DFT results

compound, space group, theory, G [GPa], elastic modulus [GPa]
BaCdGeS₄, "Ama2, No. 40", r2SCAN+rVV10, 18, 47